formula & symmetry & theory & Re(ε) at 633 nm & imaginary part of the relative permittivity at 633 nm \\
\hline
PdBi₄ & P4/nbm & r²SCAN+rVV10 & -5.5 & 33 \\
SrAuBi₃ & Pmn2₁ & r²SCAN+rVV10 & -0.14 & 20 \\
Sr₂Ag₃Ga & Fmmm & DFT-r2SCAN & -12 & 9.3 \\
Y4Bi2AsP & P2/m & r²SCAN+rVV10 & 7.0 & 9.4 \\
ScZrC & C2/m & DFT-r2SCAN & 0.59 & 9.8 \\
Sr2Ag4In5 & Immm & DFT-r2SCAN & -12 & 20 \\
Zr₂Ni₃Si₄ & Cmce & DFT-r2SCAN & 4.7 & 18 \\
CeHf₂N₄ & Cmcm & DFT-r2SCAN & 12 & 14 \\